Task: estimate the r2SCAN+rVV10 result for RbIn5S8 (C2/m).
Answer: cell volume per atom 23.6 Å³/atom

Q: What does r2SCAN meta-GGA give for CoNi3Zn2P2 (Pm)?
A: The elastic shear modulus is 61 GPa and the Young's modulus (Y) is 161 GPa.

Task: estimate the r2SCAN+rVV10 result for IrTeI (F-43m).
Answer: cell volume per atom 29.4 Å³/atom

Q: What does r2SCAN+rVV10 give for Ba2HfSe4 (I4/mmm)?
A: The formation energy per atom is -2.04 eV/atom.

Task: estimate the r2SCAN meta-GGA result for tetragonal MnCuAs (P4/nmm).
Answer: theoretical density 7.09 g cm⁻³, decomposition energy ΔE_d (compound minus competing phases) 54 meV per atom, atomization energy per atom 3.57 eV/atom and DOS at the Fermi level 0.13 per eV per atom

Task: estimate the DFT (PBE) result for Hf2Ni7 (C2/m).
Answer: elastic shear modulus 79 GPa and Young's modulus (Y) 208 GPa

Task: estimate the r2SCAN meta-GGA result for Na2MnP2 (Ibam).
Answer: cell volume per atom 21.1 Å³/atom

Q: What does r2SCAN+U give for Li2CrVO4 (P2/m)?
A: The formation energy per atom is -2.44 eV/atom.

Q: What does HSE06 hybrid DFT give for ZrCu2P2 (P-3m1)?
A: The HSE06 band gap is 0.00 eV.

Q: What does the learned potential PET-MAD, at its own relaxed structure and not DFT's give for BaRhSi (P213)?
A: The relaxed volume (MLIP only) is 24.03 Å³/atom, the formation energy of the structure optimised solely with a machine-learnt potential is -0.827 eV/atom and the MLIP E_hull (MLIP-relaxed structure) is 17 meV per atom.

Task: estimate the r2SCAN meta-GGA result for K3Os2Ta2O13 (I4/mmm).
Answer: net magnetization 0.00 μ_B/atom

Q: What does r2SCAN+U give for Li2MnSiO4 (Cm)?
A: The maximum on-site magnetic moment is 4.00 Bohr magnetons, the volume magnetization μ_0M is 0.00 T and the ferromagnetic stabilization energy relative to the lowest competing magnetic order is -76.9 meV per magnetic atom.

Q: What does HSE06 hybrid DFT give for AgHgSI (Pmma)?
A: The calculated E_g^dir is 2.41 eV.

Q: What does r2SCAN meta-GGA give for RhZnSi (Pnma) (no spin)?
A: The bulk elastic modulus is 155 GPa.

Task: estimate the r2SCAN meta-GGA result for RaNbO3 (P6_3/mmc).
Answer: net magnetization 0.00 μ_B/atom

Q: What does GW (G0W0 from r2SCAN) give for AgSbP2Se6 (P-31c) (start: r²SCAN)?
A: The calculated E_gap is 1.81 eV.

Q: What does r2SCAN meta-GGA give for EuCdSi (P-6m2)?
A: The elastic shear modulus is 34.3 GPa and the Young's modulus (Y) is 84 GPa.

Task: estimate the r2SCAN meta-GGA result for BaHgSn (Pnma).
Answer: calculated E_gap 0.00 eV

Task: estimate the r2SCAN meta-GGA result for ZrAuAl (P63/mmc).
Answer: bulk elastic modulus 135 GPa

Q: What does r2SCAN meta-GGA give for CuCo2FeS4 (C2)?
A: The cell volume per atom is 17.9 Å³/atom.

Task: estimate the r2SCAN+rVV10 result for Cs2PbHgF6 (R-3).
Answer: cell volume per atom 20.4 Å³/atom

Q: What does r2SCAN+U give for Rb2NiVCl6 (Fm-3m)?
A: The theoretical density is 3.39 g cm⁻³ and the decomposition energy ΔE_d (compound minus competing phases) is 54 meV per atom.

Q: What does r2SCAN meta-GGA give for CaCu3O4 (Pm-3n)?
A: The theoretical density is 5.74 g cm⁻³, the decomposition energy ΔE_d (compound minus competing phases) is -11 meV per atom and the atomization energy per atom is 4.54 eV/atom.

Q: What does r2SCAN+rVV10 give for KScTe2 (P6_3/mmc)?
A: The theoretical density is 4.40 g cm⁻³, the decomposition energy ΔE_d (compound minus competing phases) is 6 meV per atom and the atomization energy per atom is 4.01 eV/atom.